At the SevenNet-l3i5 (machine-learned potential) level, rock-salt AsLa (+4.5% biaxial strain parallel to (001), zero out-of-plane strain) shows a wavenumber of the lowest-lying optical phonon at the Brillouin zone centre (negative if imaginary) of 41.40 cm^-1.

At the r2SCAN meta-GGA level, Ag6AuPd (P4/mmm, #123) ((001) biaxial strain, ε = -0.8%) shows an electronic density of states near the Fermi level (within about 0.2 eV) of 0.213 states/eV per atom, an energy relative to the unstrained structure of 0.493 meV/atom and a mean biaxial stress (tension positive) of -0.751 GPa.

According to GGA-PBE, chalcopyrite CuInSe2 (I-42d) (at 1 GPa) has an a-axis length of 5.833 angstrom, a cell length c of 11.74 angstrom, a D_calc of 5.591 g/cm^3, a mean nearest-neighbour distance of 2.482 angstrom, a distance from selenium to the closest atom in its first coordination shell of 2.428 angstrom and a longest Se bond length in the first coordination shell of 2.644 angstrom. When CuInSe2 (chalcopyrite, I-42d) at ambient pressure is measured, a = 5.782 Å and the density is 5.77 g/cm³.

According to GGA-PBEsol, Cd4Sc (I4/m, #87) (-2% axial strain in the [001] direction) has a ⟨ε⊥⟩ of 0.702 %.

At the GGA-PBEsol level, NiPdSi2 (P21/m) (on the lattice of PtPdSi2) shows a mean nearest-neighbour distance of 2.390 angstrom and a mean bond length between the Ni site and its 10 nearest neighbours of 2.616 angstrom.

According to DFT-LDA, FeNbO6Sn2 (Pmm2, #25) has a maximum atom-resolved spin moment of 3.863 μ_B.

At the GGA-PBE level, MgTe3 (P-421m) (-3% biaxial strain in the (001) plane, other dimensions held) shows a computed bandgap energy of 0.27 eV.

According to GGA-PBE, ordered Cd0.5Zn0.5S (R3m, #160) (-3% biaxial strain parallel to (0001), zero out-of-plane strain) has a computed smallest direct gap of 1.345 eV.